Simulation summary

SevenNet-0 (machine-learned potential) gives Pd3AuZn in C2/c (remark: without LO-TO splitting) a maximum zone-center phonon frequency (no LO-TO splitting) of 172 1/cm.

DFT-PBEsol predicts that As2Pd8Sn in P-1 has a formation energy from the elements of -0.44 eV per atom.

vdW-DF3-opt1 predicts that GaSnTe in R-3m has a volume per atom of 31.9 Å³ per atom.

DFT-r2SCAN predicts that a Cu_Fe center in CoFeMn2 in Pmm2 (1 out of 8) has a unit-cell edge length a of 2.442 Å, a unit-cell parameter b of 3.889 Å, a lattice parameter c of 4.275 Å, a mean dopant–neighbour distance over the 12 closest atoms of 2.457 Å and a ΔV/V (per-atom volumes) of 0.507 %.

r2SCAN+rVV10 predicts that Hf2Se8SnV in P2/m (remark: not the ground state) has a magnetic moment of 0.10 Bohr magnetons per atom.

PBEsol+D3(BJ) predicts that Ag3Cu2LiP2S8 in C2 (remark: doubtful: it includes the strain energy of another functional's geometry) has an excess enthalpy over a mechanical mixture of Aem2 Ag2CuPS4 and Aem2 Li2CuPS4 of -7.296 meV per atom.

HISS gives monoclinic InO4V in C2/m a calculated width of the largest electronic gap close to E_F of 5.535 eV and a calculated highest occupied to lowest unoccupied eigenvalue gap of 5.535 eV.

DFT-PBEsol gives the (100) facet of ErFS in P4/nmm (film 5.6 angstroms in thickness) (remark: not the ground state) a magnetic moment of 0.97 Bohr magnetons per atom.

r2SCAN+D3(BJ) gives PtSe in R-3m a unit-cell edge length a of 3.739 Å, a lattice parameter c of 19.42 Å, a ρ_calc of 11.61 g/cm³, an average nearest-neighbor distance ⟨d_NN⟩ of 2.437 Å and a mean Se–neighbor distance (3 nearest neighbors) of 2.437 Å.

DFT (LDA) predicts that a Hg_Al center (next to 4 As) in Al4As3Ga2N3 in P3m1 (1 out of 12) has a near-Fermi-level density of states (DOS, window half-width ≈ 0.4 eV) of 0.139 states/eV per atom.

DFT-HSE06 gives the (100) facet of Al2InNP2 in Imm2 (film 9.4 angstroms in thickness) a calculated E_g (direct) of 2.169 eV.

SCAN+rVV10 gives a Cd_Al center (site 4 of 4) in Al7As5N2 in Cm (1 out of 14) a substitution energy E_sub of 1.74 eV.

DFT-HSE06 gives the (110) surface of LaAuSn in F-43m (4.9 Å film) a calculated E_g (direct) of 0.842 eV.

DFT-PBEsol gives the (11-20) surface of Ti2In in P63/mmc (9.4 Å film) a specific surface energy of 1.67 J/m².

r2SCAN+D3(BJ) predicts that a Zr_Ta center (site 1 of 2) in HfN4TaTi2 in P3m1 (16.7% Zr doping) has a near-Fermi-level density of states (DOS, window half-width ≈ 0.4 eV) of 0.353 states/eV per atom.

DFT-r2SCAN predicts that an Y_Sr center in HfO3Sr in Pnma (1 out of 8) has a unit-cell edge length a of 5.795 Å, a unit-cell parameter b of 8.145 Å, a lattice parameter c of 5.729 Å, a mean dopant–neighbour distance over the 8 closest atoms of 2.528 Å and a ΔV/V (per-atom volumes) of -0.956 %.

DFT-PBEsol gives Se3Sr in P-42_1m an elastic stiffness c44 of 26.52 GPa, a Γ-point frequency of the computational cell's topmost phonon branch of 239.4 1/cm, a median photon energy of the optical transitions of 3.310 eV, a VRH Poisson's ratio of 0.234, a longitudinal acoustic velocity (polycrystalline average) of 3.726 km/s and a transverse acoustic velocity v_T in polycrystalline form of 2.195 km/s.

DFT-r2SCAN predicts that Au substituting for Pt in Pt4Cu3Al in C2/m (1 in 16) has a substitution energy E_sub of 0.47 eV.

PET-OMat-S (machine-learned potential) gives vanadium substituting for Mo in Al2CMo3 in P4_132 (1 out of 12) a substitution energy E_sub of -0.53 eV.

DFT-PBEsol gives Pd2Sc3Zn in P4/mmm a compression modulus of 108 GPa.

DFT-HSE06 predicts that the (010) surface of Ta3O7F in Cmmm (5.3 Å film) has a calculated E_g (direct) of 3.954 eV.

DFT-r2SCAN gives Ga substituting for Ge (site 3 of 6) in Sn2Ge6Se3Te5 in Pm (16.7% Ga) a calculated highest occupied to lowest unoccupied eigenvalue gap of 0.000 eV.

DFT (LDA) gives the (001) surface of Y2Au in Pnma (13.3 Å film) (remark: doubtful: it includes the strain energy of another functional's geometry) a specific surface energy of 1.47 J/m².

DFT-HSE06 gives the (100) facet of B2Ti2W in P4/mbm (film 6.0 angstroms in thickness) a calculated band gap E_g of 0.00 eV.

HISS gives Ag8Al in I4/mmm a near-Fermi-level density of states (DOS, window half-width ≈ 0.2 eV) of 0.223 states/eV per atom.

v2-sregTM gives RhBi2 in P-1 a near-Fermi-level density of states (DOS, window half-width ≈ 0.4 eV) of 0.316 states/eV per atom.

DFT (LDA) gives a neutral Al vacancy (site 5 of 5) in Ga3Al5N7As in Cm (32-atom cell, from the pure elements) (remark: doubtful: it includes the strain energy of another functional's geometry) a formation enthalpy of 7.05 eV.

DFT-PBEsol predicts that K2NiTe2 in C2/m has a calculated band gap E_g of 0.28 eV.

DFT-HSE06 predicts that the (001) facet of AlH4Li in I4_1/a (film 5.2 angstroms in thickness) has a distance between the top and bottom atomic planes of the slab of 4.333 Å and a shortest interatomic distance of 1.628 Å.

DFT-PBEsol predicts that the (100) surface of CdHg4STe4 in Imm2 (9.0 Å film) has a calculated E_g (direct) of 0.773 eV.

DFT-r2SCAN gives a neutral Hf-on-Zr antisite in HfZr2V2N5 in R-3m (40-atom cell) a near-Fermi-level density of states (DOS, window half-width ≈ 0.4 eV) of 0.503 states/eV per atom, a spin polarization around the Fermi energy of 48.78 %, a total spin moment per cell of 15.02 μB and a maximum local spin moment of 1.693 μB.

PET-MAD-S 1.6 (machine-learned potential) gives Bi4CaCs4Mg2Sr in I-42m a G_Hill of 10.17 GPa, a Hill-averaged Young's modulus of 25.06 GPa, a Γ-point frequency of the computational cell's topmost phonon branch of 212.7 1/cm, an excess enthalpy over a mechanical mixture of P-4m2 Cs2SrMgBi2 and P-4m2 Cs2CaMgBi2 of 0.691 meV per atom, a VRH Poisson's ratio of 0.233 and a longitudinal acoustic velocity (polycrystalline average) of 2.436 km/s.